DFT results

r²SCAN predicts that Mn8Ge [I4/mmm] (ISPIN = 1) has a formation energy of 0.44 eV per atom.
r2SCAN+D4 gives TaS5 [P21/m] a volume of 21.6 Å³ per atom.
r2SCAN+rVV10 predicts that Mg2CdZn2Se5 [I-4m2] has a density of 4.56 g/cm³, an energy above competing phases of 24 meV/atom and a cohesive energy of 3.23 eV/atom.
r²SCAN predicts that WTi2O6 [P-31m] has a density of 6.62 g/cm³, an energy above competing phases of 102 meV/atom, a cohesive energy of 6.64 eV/atom and a states at Fermi level of 0.27 per eV per atom.